Calculated properties

Formula & Case & Method & Remark & Result \\
\hline
Al_Ga-F complex near the a-Al2O3/a-InGaZnO4 interface & 2.2 Å into the amorphous InGaZnO4 from interface 1 & HISS & one site in one model; includes a wider rearrangement of the stack; an unsure charge correction; not checked against measurements & binding energy E_b referenced to an isolated F atom, positive for a bound state, for the Fermi level at the middle of the amorphous InGaZnO4 band gap 2.22 eV \\
bixbyite yttrium(III) oxide & Li(Y), on the 8a site with 6 O neighbours at a mean 2.28 Å & DD-RSH-CAM & this charge state isn't settled & nearest-neighbour distance d_NN of Li (neighbour: O), charge +3 1.94 Å; Li displacement from the ideal lattice site, charge state +3 0.84 Å; nearest-neighbour distance d_NN of Li (neighbour: O), charge +2 1.98 Å; Li displacement from the ideal lattice site, charge state +2 0.78 Å; nearest-neighbour distance d_NN of Li (neighbour: O), charge +1 1.93 Å; Li displacement from the ideal lattice site, charge state +1 0.72 Å \\
amorphous Si3N4 with 4.3 NH2 and 4.3 NH per 100 Å² of surface & reaction [CHO2]* + Hf(NMe2)4 → NMe2* + [CHO2]Hf(NMe2)3 (Hf(NMe2)4 = tetrakis(dimethylamido)hafnium) at a full inhibitor layer of HCOOH (bound by HCOOH + NH2* → CHO2* + NH3; 4.3 per nm²), less one molecule per cell,, 1.16 nm² cell & r2SCAN+rVV10 & not checked against measurements; its edge-sharing tetrahedra may be unusually reactive; one patch of a glass that a learned potential made; the slab has a lower form & ΔE_rxn (separated reactants → adsorbed products) -1.60 eV; reaction energy from the separated reactants to the separated products -0.83 eV \\
gas-phase dissociation TiCp(OH)2 → Ti(OH)2 + Cp & - & ωB97M-V//ωB97X-D3(BJ) & not checked against measurements & bond dissociation energy at 0 K 4.00 eV \\